CrCuTe4 (space group P2/m) ((100) biaxial strain, ε = +3%) was studied in PBEsol, where its DOS near EF (about ±0.2 eV) equals 0.406 states/eV per atom, its spin polarisation in the vicinity of the Fermi level equals -32.02 %, its highest spin magnetic moment among all atomic sites equals 2.767 μB, its energy relative to the unstrained structure equals 11.38 meV per atom and its half-trace of the in-plane stress tensor (compression negative) equals 2.359 GPa.
Ti3InAl2 (space group P4/mmm) was studied in vdW-DF3-opt1, where its DOS near EF (about ±0.2 eV) equals 0.866 states/eV per atom.